Computed values

Q: What does PBEsol give for the band of the torsion of OH bonded to Si (mixed with the bend of MoH bonded to two N and O; the 2nd highest in wavenumber of 3 such; one mode per cell) at the reacting site after the step O-Mo(NMe2)3* → O-MoH(NMe2)2* + MeN=CH2 (earlier: Mo(NMe2)4 binds at O-H and loses NMe2 as HNMe2) on hydroxylated (101) face of α-cristobalite SiO2 with 4.9 OH nm⁻² present as single silanols (simulation cell of 1.6 nm²) (remark: such values missed their lab check in r2SCAN+rVV10; the product may have lower forms)?
A: The ω_harm is 552 cm⁻¹.